- Li4YSbO6 [C2]: r2SCAN meta-GGA formation energy per atom -2.37 eV atom⁻¹